When Ti5Cu (space group Cmmm) is calculated with SevenNet-0 (machine-learned potential) (remark: without LO-TO splitting), the highest optical phonon frequency at Γ is 174 1/cm.
When the FePt$_2$(001) surface (space group No. 139) (thickness t = 11.3 Å) is calculated with PBEsol+DMFT, the largest screened d-shell local moment in the paramagnetic phase is 2.692 μB and the largest instantaneous d-shell magnetic moment is 2.895 μB.
We ran DFT (r2SCAN) on the (100) surface of CdHg2Zn2Te5 (space group I-4m2) (8.9 Å film) and found that its valence band maximum below the vacuum level is 5.23 eV.
We ran r²SCAN+rVV10 on a neutral missing tin atom (VSn) in MnSe$_4$Sn (space group No. 12) (periodic cell with 36 atoms) and found that its spin polarization near the Fermi level is 27.67 % and its maximum atom-resolved spin moment is 3.446 μB.
We ran hybrid DFT (HSE06) on the neutral sulfur self-interstitial (S$_{\mathrm{i}}$) in Be$_2$SSe$_4$Zn$_3$ (space group No. 8) (30-atom cell, chemical potentials of the pure elements) (remark: doubtful: it includes the strain energy of another functional's geometry) and found that its energy of formation is 1.50 eV.
When a neutral missing sulfur atom (VS) in MnS$_2$Zr$_6$ (space group No. 157) (periodic cell with 27 atoms) is calculated with PBEsol+DMFT, the largest screened d-shell local moment in the paramagnetic phase is 0.419 μB and the largest instantaneous d-shell magnetic moment is 2.013 μB.
When CrNb$_5$ (space group No. 65) is calculated with DFT-PBEsol, the calculated energy band gap is 0.00 eV.
We ran DFT-PBEsol on the NNiSiSr(100) surface (space group No. 129) (thickness t = 5.6 Å) and found that its surface energy γ is 1.45 J m-2.
We ran hybrid DFT (HSE06) on ordered In$_{0.6}$Ga$_{0.4}$P$_{0.4}$Sb$_{0.6}$ (space group No. 8) and found that its calculated gap between the highest occupied and lowest unoccupied levels is 0.029 eV.
When phosphorus at the antimony position (PSb) (6-fold site) in a sheet of ordered BiSbS$_{1.5}$Se$_{1.5}$ (1 of 12 replaced) is calculated with MACE-MPA-0 (machine-learned potential), the substitutional energy is 0.65 eV.
We ran HSE06+D3(BJ) on a 2D slab of Mo$_3$Re$_2$S$_{10}$ (space group No. 8) (2 layers thick) (remark: doubtful) and found that its E$_{vac}$ − E$_{CBM}$ is 4.29 eV.
We ran hybrid DFT (HSE06) on tungsten at the technetium position (WTc) in TcBr$_3$ (technetium tribromide) (space group No. 59) (12.5% W-doped) and found that its electronic density of states near the Fermi level (within about 0.4 eV) is 0.417 states/eV per atom.